Calculated properties

According to HSE06, the point defect Li_Hf in monoclinic hafnium oxide (spin-1/2 center with charge -2 and roughly C1 symmetry) (remark: this charge is never the stable one) has a net spin on all the Hf atoms of -0.03 electrons, a net spin on all the Li atoms of 0.00 electrons and a net spin on all the O atoms of 1.03 electrons.